Simulation summary

Cs₂AgBaCl₅ (#36) / HSE06 hybrid DFT / calculated lowest direct bandgap: 4.51 eV / calculated band-gap energy (incl. SOC): 4.46 eV
CaAg₆F₈ (#148) / HSE06 hybrid DFT / calculated lowest direct bandgap: 2.49 eV / calculated band-gap energy (incl. SOC): 2.36 eV / calculated spin-orbit-corrected direct band-gap energy: 2.36 eV